Calculated properties

Calculations on NO adsorbed on hydroxylated m-ZrO2(-111), 4.5 bridging OH nm⁻² (molecular adsorbate, areal density 0.75 nm⁻²) with r²SCAN+rVV10 yield a net Bader charge on the adsorbate of -0.05 e, a vacuum level shift on adsorption of -0.07 eV and a magnitude of the adsorbate's Hirshfeld spin moment of 0.94 μB. Calculations on the reaction H(g) + Br* → HBr(g) (abstraction by a radical) at a surface Si atom on Si(001)-(2×1)-Br surface (2.36 nm² slab cell) with HSE06-D3(BJ)//r²SCAN+rVV10 (remark: not checked against measurements) yield an adsorption energy before reaction (negative if bound) of -0.03 eV, a reaction energy (from the separated reactants to the separated products) of -0.24 eV, a reaction energy (from the separated reactants to the adsorbed products, before desorption) of -0.59 eV and a desorption energy of the gaseous product of 0.34 eV. Calculations on the complex formed by a Mg substitutional on Zn and an O vacancy in IGZO (InGaZnO4) (space group P2/m, No. 10) (no cation disorder, O site with first shell of 3 In + 1 Zn at mean distance 2.12 Å, net spin moment 0 μB in charge state +2 and 1 μB in charge state +1) with r²SCAN (remark: one charge is never the lowest (negative U); the pair isn't bound at some charges; such energies were too low in their lab check) yield a vertical photoionization energy (electron release from charge +1) of 1.13 eV and a vertical emission energy if radiative (hole capture at charge +1) of 0.66 eV. Calculations on the elementary reaction TiI4* → TiI3* + I* on the Si-terminated (111) surface of C54-phase TiSi2 at a preadsorbed Cl coverage of 10.3 nm⁻² (simulation cell of 1.36 nm² in the surface plane) with optB88-vdW//rev-vdW-DF2 (remark: the same calculation in rev-vdW-DF2 missed its lab check on clean surfaces' barriers; the layer has a lower arrangement that the search missed; the surface itself rearranges; counts from the reactant's rearranged layer; the top may be too high, as its layer is in a higher form than the reactant's; may include a further rebuilding of the surface) yield an energy of the transition state relative to the gas-phase reactant of 0.58 eV. Calculations on the gas-phase dissociative electron attachment e⁻ + AgCl(CNMe) → Ag(CNMe) + Cl⁻ (CNMe: methyl isocyanide) with B2GP-PLYP-D3(BJ)//ωB97X-D3(BJ) (remark: not checked against measurements) yield a thermochemical threshold energy at 0 K of 1.03 eV. With RPBE//rev-vdW-DF2, we obtain for Al(CH3) adsorbed on the Al/Ir-terminated IrAl(110) surface (remark: the same calculation in rev-vdW-DF2 missed its lab check) a formation energy (against Al(s), CH4(g) and H2(g)) of -1.00 eV. Calculations on Sc-doped wurtzite AlN with Sc on 25% of cation sites, confined to alternate (0001) planes (monodomain state, Al36Sc12N48 cell at its equilibrium lattice parameters) with r²SCAN+rVV10 yield an elastic constant C11 of 332 GPa, an elastic constant C12 of 139 GPa, an elastic constant C13 of 127 GPa, an elastic constant C33 of 271 GPa and an elastic constant C44 of 96 GPa. With r²SCAN+rVV10, we obtain for one H2O molecule on free-standing monolayer 1H-MoS2 with one S vacancy in the upper face (in its physisorption well on the upper side) a height of its centre of mass above the sheet's mid-plane of 3.60 Å, a lateral distance of its centre of mass from the defect's centre of 0.11 Å, an angle between the line from the molecule's O to the mean of its H and the normal that points away from the sheet of 120 degrees, a Bader charge of the molecule of -0.04 e, a shortest distance from the molecule's H to the sheet's Mo of 3.19 Å and a longest O-H bond length in the molecule of 0.969 Å. With PBE0-D3(BJ)//ωB97X-D3(BJ), we obtain for the gas-phase reaction MoO2Br2 + Si(NH2)(OSiH3)3 → MoO(NHSi(OSiH3)3)(OH)Br2 (second reactant: a molecular model of an amino group on oxide; surface modeled: silicon oxynitride) (remark: not checked against measurements; the new group bends back onto the metal, which a surface may not allow) a reaction enthalpy at 298 K of -7.7 kJ/mol. With transition-state theory on HSE06-D3(BJ)//r²SCAN+rVV10, we obtain for the reaction O-H* + MoCp2H2 → O-MoH2(C5H5)* + CpH (MoCp2H2 = bis(cyclopentadienyl)dihydridomolybdenum) at a full inhibitor layer of aniline (bound by aniline + OH* → C6H6N* + H2O; 4.5 per nm²) on amorphous Al2O3 with 7.2 OH per nm² (1.11 nm² cell, gas at 10 Pa) (remark: not checked against measurements; from a constrained structure, not a true saddle; one patch of a glass that a learned potential made; the slab has a lower form; with estimated vibrations) a log10 of the rate constant of the reaction from the adsorbed state in s⁻¹ (250 °C) of -60.4. With r²SCAN+rVV10, we obtain for antipolar orthorhombic (Pbca) HfO2 with Si on 6.25% of the cation sites, with the dopants filling adjacent cation planes in turn, normal to the polar phase's c axis (σ = 0, Hf30Si2O64 supercell) an effective coordination number of Si of 4.4, a mean bond length of Si of 1.700 Å, an effective coordination number of Hf of 6.7, a mean bond length of Hf of 2.128 Å, an effective coordination number of O of 3.2 and a mean bond length of O of 2.080 Å. With r²SCAN+rVV10, we obtain for Ca adatom on free-standing DV-graphene (as adsorbed) (remark: this method missed its lab check) a distance from the sheet's mid-plane of 1.71 Å.